Computed values

Compound & Symmetry & Case & Theory & Remark & Result \\
\hline
perfect crystal of bcc Mo & - & pulled normal to (114) at 0 K with the lateral lattice held and no shear, in its smallest cell, which allows no slip & RPBE & not checked against measurements & theoretical tensile strength from the maximum of the normal stress–strain curve 37.2 GPa \\
AlN & P63mc & wurtzite structure, under a constant hydrostatic pressure of 4 GPa, in tension along [2-1-10], other stresses relaxed, stress and strain counted from the hydrostatic state & r²SCAN & not checked against measurements & ideal tensile strength (ITS, first local maximum in true stress) 34.4 GPa; ε$_{eng}$ at peak tensile stress 15 % \\